An In atom (bonded to 6 O at 2.11 to 2.45 Å) in amorphous oxide of In and Zn in the atomic ratio 5:1 (no defects, quench #4) was studied in LAK on r2SCAN geometries (remark: such values missed their lab check, which had only other elements; a learned potential made the glass), where its C_Q(¹¹⁵In) equals 151 MHz.

An In atom (bonded to 6 O at 2.11 to 2.34 Å) in amorphous oxide of In and Zn in the atomic ratio 1:1 (no defects, quench #5) was studied in LAK on r2SCAN geometries (remark: such values missed their lab check, which had only other elements; a learned potential made the glass), where its C_Q(¹¹⁵In) equals -81 MHz.

An In atom (bonded to 5 O; 4.00 Å from the defect) at an O vacancy (charge 0; the missing O was bonded to 2 In and 2 Zn; nearest metals Zn at 1.5 Å, In at 1.9 Å, In at 2.3 Å, Zn at 2.3 Å and Zn at 3.5 Å) in amorphous In-Ga-Zn oxide (In:Ga:Zn = 3:1:1) was studied in HSE06 on r2SCAN geometries (remark: such values missed their lab check, which had only other elements; a learned potential made the glass; it may ionize in a larger cell), where its C_Q(¹¹⁵In) equals 204 MHz.

An In atom (bonded to 6 O; 3.42 Å from the defect) at interstitial H (charge +1; as a hydroxyl; nearest metals Zn at 2.3 Å, In at 2.5 Å, In at 2.6 Å, In at 2.8 Å and In at 2.9 Å) in amorphous In-Zn oxide (In:Zn = 1:2) was studied in DFT-r2SCAN (remark: such values missed their lab check, which had only other elements; a learned potential made the glass), where its C_Q(¹¹⁵In) equals -142 MHz and its η_Q equals 0.55.

An In atom (bonded to 5 O; 3.57 Å from the defect) at interstitial H (charge -1; as a hydroxyl; nearest metals Ga at 2.4 Å, In at 2.6 Å, In at 2.7 Å, In at 2.8 Å and In at 2.9 Å) in amorphous oxide of In and Ga in the atomic ratio 3:1 was studied in HSE06 on r2SCAN geometries (remark: such values missed their lab check, which had only other elements; a learned potential made the glass; metals trap two of the electrons, and in HSE06 such forms are almost never as stable as charge +1; includes a lasting rearrangement of the glass), where its C_Q(¹¹⁵In) equals 330 MHz.

An In atom (bonded to 6 O; 3.78 Å from the defect) at interstitial H (charge -1; as a hydroxyl; nearest metals In at 2.7 Å, In at 2.8 Å, Zn at 2.9 Å, In at 3.2 Å and In at 3.3 Å) in non-crystalline In–Ga–Zn oxide with [In]:[Ga]:[Zn] = 10:1:1 was studied in DFT-r2SCAN (remark: such values missed their lab check, which had only other elements; a learned potential made the glass; it may ionize in a larger cell; metals trap two of the electrons, and in HSE06 such forms are almost never as stable as charge +1), where its C_Q(¹¹⁵In) equals -320 MHz and its η_Q equals 0.61.

Within LAK on r2SCAN geometries, an In atom (bonded to 5 O; to 6 O without the defect; 2.81 Å from the defect) at an O vacancy holding one H (charge -1; as H on metal; the missing O was bonded to 1 In, 2 Ga and 1 Zn; nearest metals Ga at 1.6 Å, Ga at 1.8 Å, Zn at 2.5 Å, In at 2.8 Å and Ga at 3.3 Å) in non-crystalline In–Ga–Zn oxide with [In]:[Ga]:[Zn] = 2:3:1 (remark: such values missed their lab check, which had only other elements; a learned potential made the glass; metals trap two of the electrons, and in HSE06 such forms are almost never as stable as charge +1) is found to have a C_Q(¹¹⁵In) of 229 MHz.

Within DFT-r2SCAN, an In atom (bonded to 5 O; 3.75 Å from the defect) at an O vacancy holding two H (charge +2; as one H on metal and a hydroxyl; the missing O was bonded to 3 In and 1 Zn; nearest metals In at 2.1 Å, In at 2.1 Å, In at 2.6 Å, Zn at 2.9 Å and In at 3.2 Å) in amorphous oxide of In and Zn in the atomic ratio 2:1 (remark: such values missed their lab check, which had only other elements; a learned potential made the glass) is found to have a C_Q(¹¹⁵In) of -105 MHz and a η_Q of 0.45.

An In atom (bonded to 5 O; 2.70 Å from the defect) at interstitial H (charge -1; as a hydroxyl; nearest metals Ga at 2.5 Å, Ga at 2.7 Å, In at 2.7 Å, In at 2.7 Å and Zn at 2.8 Å) in non-crystalline In–Ga–Zn oxide with [In]:[Ga]:[Zn] = 1:4:1 was studied in HSE06 on r2SCAN geometries (remark: such values missed their lab check, which had only other elements; a learned potential made the glass; metals trap two of the electrons, and in HSE06 such forms are almost never as stable as charge +1; includes a lasting rearrangement of the glass), where its C_Q(¹¹⁵In) equals 290 MHz.

An In atom (bonded to 5 O; 3.05 Å from the defect) at an O vacancy (charge +2; the missing O was bonded to 2 In and 1 Zn; nearest metals Zn at 2.2 Å, In at 2.6 Å, In at 2.6 Å, Zn at 2.9 Å and In at 3.1 Å) in non-crystalline In–Ga–Zn oxide with [In]:[Ga]:[Zn] = 3:1:2 was studied in DFT-r2SCAN (remark: such values missed their lab check, which had only other elements; a learned potential made the glass), where its C_Q(¹¹⁵In) equals 204 MHz and its η_Q equals 0.45.

An In atom (bonded to 5 O; 3.37 Å from the defect) at an O vacancy with one H 4.1 Å away (charge -1; as H on metal; the missing O was bonded to 3 In and 1 Ga; the metals nearest to the vacant site are In at 1.6 Å, In at 1.7 Å, In at 2.5 Å, In at 3.3 Å and In at 3.4 Å) in non-crystalline In–Ga–Zn oxide with [In]:[Ga]:[Zn] = 4:1:1 was studied in LAK on r2SCAN geometries (remark: such values missed their lab check, which had only other elements; a learned potential made the glass; it may ionize in a larger cell; metals trap two of the electrons, and in HSE06 such forms are almost never as stable as charge +1), where its C_Q(¹¹⁵In) equals 173 MHz.

An In atom (bonded to 6 O; 3.90 Å from the defect) at interstitial H (charge -1; as H on metal; nearest metals In at 1.7 Å, Ga at 2.7 Å, In at 2.8 Å, Ga at 2.8 Å and Ga at 3.4 Å) in amorphous In-Ga oxide (In:Ga = 1:1) was studied in HSE06 on r2SCAN geometries (remark: such values missed their lab check, which had only other elements; a learned potential made the glass; usually not the lowest form at this charge), where its C_Q(¹¹⁵In) equals 143 MHz.

An In atom (bonded to 6 O at 2.07 to 2.26 Å) in non-crystalline In–Ga–Zn oxide with [In]:[Ga]:[Zn] = 3:2:1 (no defects, quench #8) was studied in LAK on r2SCAN geometries (remark: such values missed their lab check, which had only other elements; a learned potential made the glass), where its C_Q(¹¹⁵In) equals 145 MHz.

Within HSE06 on r2SCAN geometries, an In atom (bonded to 6 O; 3.44 Å from the defect) at an O vacancy holding one H (charge +1; as H on metal; the missing O was bonded to 4 In; nearest metals In at 2.0 Å, In at 2.4 Å, In at 2.5 Å, In at 2.6 Å and In at 3.4 Å) in amorphous In2O3 (remark: such values missed their lab check, which had only other elements; a learned potential made the glass) is found to have a C_Q(¹¹⁵In) of 144 MHz.

Within LAK on r2SCAN geometries, an In atom (bonded to 6 O; 3.19 Å from the defect) at interstitial H (charge +1; as a hydroxyl; nearest metals Zn at 2.5 Å, Zn at 2.5 Å, Zn at 2.6 Å, In at 2.7 Å and In at 3.2 Å) in non-crystalline In–Ga–Zn oxide with [In]:[Ga]:[Zn] = 2:1:3 (remark: such values missed their lab check, which had only other elements; a learned potential made the glass; includes a lasting rearrangement of the glass) is found to have a C_Q(¹¹⁵In) of 261 MHz.

Within LAK on r2SCAN geometries, an In atom (bonded to 5 O at 2.06 to 2.19 Å) in amorphous oxide of In and Ga in the atomic ratio 1:2 (no defects, quench #5) (remark: such values missed their lab check, which had only other elements; a learned potential made the glass) is found to have a C_Q(¹¹⁵In) of -168 MHz.

An In atom (bonded to 5 O; 3.97 Å from the defect) at an O vacancy (charge +2; the missing O was bonded to 3 In and 1 Ga; nearest metals In at 2.4 Å, Ga at 2.5 Å, In at 2.5 Å, In at 2.6 Å and Ga at 3.3 Å) in amorphous In-Ga oxide (In:Ga = 2:1) was studied in LAK on r2SCAN geometries (remark: such values missed their lab check, which had only other elements; a learned potential made the glass; includes a lasting rearrangement of the glass), where its C_Q(¹¹⁵In) equals -276 MHz.

An In atom (bonded to 5 O; 3.31 Å from the defect) at an O vacancy with one H 2.3 Å away (charge -1; as H on metal; the missing O was bonded to 1 In, 1 Ga and 1 Zn; the metals nearest to the vacant site are Ga at 1.6 Å, In at 1.8 Å, Zn at 2.6 Å, Zn at 2.9 Å and Ga at 3.4 Å) in non-crystalline In–Ga–Zn oxide with [In]:[Ga]:[Zn] = 2:1:1 was studied in LAK on r2SCAN geometries (remark: such values missed their lab check, which had only other elements; a learned potential made the glass; metals trap two of the electrons, and in HSE06 such forms are almost never as stable as charge +1), where its C_Q(¹¹⁵In) equals 276 MHz.

An In atom (bonded to 6 O at 2.08 to 2.38 Å) in non-crystalline In–Ga–Zn oxide with [In]:[Ga]:[Zn] = 5:1:6 (no defects, quench #5) was studied in LAK on r2SCAN geometries (remark: such values missed their lab check, which had only other elements; a learned potential made the glass), where its C_Q(¹¹⁵In) equals 173 MHz.

Within LAK on r2SCAN geometries, an In atom (bonded to 6 O at 2.14 to 2.25 Å) in non-crystalline In–Ga–Zn oxide with [In]:[Ga]:[Zn] = 5:1:3 (no defects, quench #6) (remark: such values missed their lab check, which had only other elements; a learned potential made the glass) is found to have a C_Q(¹¹⁵In) of 166 MHz.

Within DFT-r2SCAN, an In atom (bonded to 5 O; to 6 O without the defect; 2.32 Å from the defect) at an O vacancy holding one H (charge -1; as H on metal; the missing O was bonded to 2 In, 1 Ga and 1 Zn; nearest metals Zn at 1.9 Å, In at 2.3 Å, In at 2.3 Å, Ga at 2.5 Å and In at 3.4 Å) in non-crystalline In–Ga–Zn oxide with [In]:[Ga]:[Zn] = 1:2:1 (remark: such values missed their lab check, which had only other elements; a learned potential made the glass; it may ionize in a larger cell; metals trap two of the electrons, and in HSE06 such forms are almost never as stable as charge +1; the sign means little, as η is near 1) is found to have a C_Q(¹¹⁵In) of 289 MHz and a η_Q of 0.94.

An In atom (neighbours O at 2.07, 2.16, 2.21 and 2.52 Å; H at 1.76 Å; nearest metal Ga at 3.08 Å; 1.76 Å from the defect) at an O vacancy holding one H (charge +1; as H on metal; the missing O was bonded to 2 In and 1 Zn; nearest metals In at 2.1 Å, Zn at 2.5 Å, Zn at 2.6 Å, In at 2.7 Å and Zn at 3.2 Å) in non-crystalline In–Ga–Zn oxide with [In]:[Ga]:[Zn] = 2:1:2 was studied in LAK on r2SCAN geometries (remark: such values missed their lab check, which had only other elements; a learned potential made the glass), where its C_Q(¹¹⁵In) equals -383 MHz and its η_Q equals 0.16.